Computed values

ZrHCp2Cl adsorbed on Al-terminated D023-ZrAl3(110); r2SCAN+rVV10//rev-vdW-DF2 (remark: the same calculation in rev-vdW-DF2 missed its lab check; some starts fell apart, so it may be short-lived); formation energy relative to Zr(s), CH4(g), HCl(g) and H2(g) 7.44 eV
bare (110) surface of In0.5Ga0.5As, etch step *AsH2 + *AsH → *As + AsH3(g) (AsH3 forming from AsH2 and a neighbouring AsH; once the site has reacted with 3 HCl), 1.46 nm² surface cell; r2SCAN+rVV10 (remark: its k-points omit Γ, so the gap may be too wide; the alloy is an ordered stand-in; the initial surface may have a lower form); slab HOMO energy vs. vacuum before the reaction step -5.87 eV; E_LUMO (slab, before reaction, vs. vacuum) -4.53 eV
lithium- and silicon-codoped wurtzite GaN, with 8.33% and 16.7% of cation sites occupied, respectively, σ = 0, Ga36Si8Li4N48 SQS (one configuration), lowest path found for P reversal of 48 f.u., no constraint on the path; HSE06 on r2SCAN+rVV10 geometries; calculated energy band gap (at the transition state) 2.23 eV
2H-aluminium nitride, Ge_Al-B_Al pair, net charge -1 e; r²SCAN (remark: such values missed their lab check); N 1s E_B(defective) − E_B(pristine) in the initial-state picture for an atom 4.4 Å from the defect centre -0.59 eV
monoclinic hafnium(IV) oxide (P2_1/c), Fe_i defect, M_tot = 2 μ_B at q = 0, M_tot = 1 μ_B at q = -1; HISS (remark: the host also self-traps holes; such values missed their lab check); vertical emission energy for recombination of a valence band hole with the defect in charge state -1 5.16 eV
gaseous Rh(C2H5)(acac)(cod)I, acac: acetylacetonate, cod: 1,5-cyclooctadiene; ωB97X-D3(BJ); electric dipole magnitude 5.81 D
a-GaZnO (Ga:Zn = 5:1), Ga atom (bonded to 4 O at 1.80 to 1.89 Å), defect-free quenched configuration #3; r2SCAN with semicore states (remark: such values missed their lab check; a learned potential made the glass); ⁷¹Ga NMR quadrupolar coupling parameter C_Q -12.1 MHz
tungsten monocarbide (WC) (P-6m2), isolated [10-10] wire in vacuum, 1.49 nm in diameter,, 84-atom W42C42 repeat unit; RPBE on rescaled r2SCAN geometries (remark: functionals differ widely on its moments); max. site magnetic moment 0.09 μB; min. on-site moment μ_min (negative if antiparallel to μ_max) 0.00 μB; signed sum of atomic magnetic moments in the 84-atom cell 0.22 μB